crystal  case  method  result
the gas-phase protolysis TaCl3I2 + HI → TaCl2I3 + HCl  -  ωB97X-D3(BJ)  Ta-Cl distance (reacting bond in the first reactant) 2.27 Å; Ta-Cl Mayer bond order (reacting bond in the first reactant) 1.21; Hirshfeld charge on the Ta in the first reactant 0.48 e; H-I distance (reacting bond in the second reactant) 1.61 Å; H-I Mayer bond order (reacting bond in the second reactant) 0.99
intermediate in the gas-phase protonolysis reaction Ta(OH)$_3$Cl$_2$ + H$_2$O → Ta(OH)$_4$Cl + HCl  singlet, whose only reacting bonds are the old H-O and the new Ta-O, off the path  ωB97X-D3(BJ)  Ta-Cl distance (bond that the reaction breaks) 3.52 Å; Ta-Cl Mayer bond order (bond that the reaction breaks) 0.15; H-O distance (bond that the reaction breaks) 1.05 Å; H-O Mayer bond order (bond that the reaction breaks) 0.73; Ta-O distance (bond that the reaction forms) 2.17 Å; Ta-O Mayer bond order (bond that the reaction forms) 0.53